Crystal	Space group	Method	Remark	Formation energy from the elements [eV atom⁻¹]	experimental value
MnSr2S4	I4/mmm	WC	doubtful: it includes the strain energy of another functional's geometry	-1.5	-
Li4YVO6	C2	LDA	doubtful: it includes the strain energy of another functional's geometry	-2.8	-
ilmenite AgSbO3	R-3	PBEsol	doubtful: it includes the strain energy of another functional's geometry	-1.1	-
Tl2Cs2Br3Cl3	Fmm2	MACE-MPA-0 (machine-learned potential)	-	-1.4	-
Mn2SrBaO6	P-6m2	PBE	doubtful: it includes the strain energy of another functional's geometry	-2.5	-
ordered Sn0.5Si0.5O2	Cc	r²SCAN	-	-2.2	-
AgLuCs2I6	Fm-3m	PBE	doubtful: it includes the strain energy of another functional's geometry	-1.3	-
A15 SnTa3	-	PBEsol	-	-0.1	-
GaSc5AlN7	Cm	PBEsol	-	-1.7	-
Na2PbTiO4	I-4m2	PBE	-	-1.9	-
Sn2AgAu	Pmma	PBEsol	-	-0.1	-
AgCo	P-6m2	PBE	-	0.4	-
Ca3GeS	Pnma	MACE-MPA-0 (machine-learned potential)	-	-1.1	-
La3YO6	P3m1	MACE-MPA-0 (machine-learned potential)	-	-3.6	-
Hf2LaNaO6	P4/mmm	PBEsol	-	-3.3	-
Sn2Mn3O9	Cc	PBE+U	-	-1.7	-
CaMg2Bi2	P-3m1	PET-OMAD-S (machine-learned potential)	-	-0.6	-
Ga4Ni4SmTm2	Immm	PBE	-	-0.6	-
TaNi6GeSi	P-6	LDA	doubtful: it includes the strain energy of another functional's geometry	-0.3	-
NbWS2Te2	P3m1	rVV10	-	-0.5	-
ordered InP0.2Sb0.8	R3m	PET-OMAD-S (machine-learned potential)	-	-0.1	-
zinc-blende AlAs	F-43m	optB88-vdW	-	-0.6	formation enthalpy -116.3 kJ/mol, or -0.6027 eV/atom (298.15 K)
HfSe2 (hafnium diselenide)	P63/mmc	LDA+SOC	doubtful: it includes the strain energy of another functional's geometry	-1.1	-
AlCuRu	I4mm	PET-OMAD-S (machine-learned potential)	-	-0.2	-
TaPb2FeS6	Fm-3m	r²SCAN	doubtful: it includes the strain energy of another functional's geometry	-0.5	-
InBSF4	F-43m	PBE	-	-1.9	-
MgCoNi	Amm2	PBE	-	-0.1	-
ordered Ta0.25Nb0.75N	C2	MACE-MPA-0 (machine-learned potential)	-	-1.0	-
Ta2ZrC3	P-3m1	MACE-MPA-0 (machine-learned potential)	-	-0.8	-
Mo2WZr3N6	P3m1	PBE	-	-0.8	-
NiCoFe4	Pm	PET-OMat-S (machine-learned potential)	-	0.0	-
SiC (silicon carbide)	P-6m2	rSCAN	doubtful: it includes the strain energy of another functional's geometry	1.1	SiC (phase not stated): formation enthalpy -65.3 kJ/mol (298 K, marked uncertain)